DFT results

When one CO2 molecule in ordinary-density a-SiO₂ constructed with a bond-switching algorithm (at one cell's lowest site, centred 2.85 Å from the nearest atom of the undisturbed glass, closest contact C to O 2.87 Å, at rest) is calculated with r²SCAN+rVV10 (remark: the glass is a bond-switching model), the 7th highest harmonic frequency of the guest (host atoms fixed) is 60 cm⁻¹ and the 8th highest harmonic frequency of the guest (host atoms fixed) is 50 cm⁻¹.